{"formula": "ordered TiPtGe0.5Si0.5", "sg": "#160", "xc": "PET-MAD-S 1.6 (machine-learned potential)", "bulk modulus B0 [GPa]": 168}
{"formula": "GeBi2Se2Te2", "sg": "#25", "xc": "GGA-PBE", "E_f [eV per atom]": -0.14}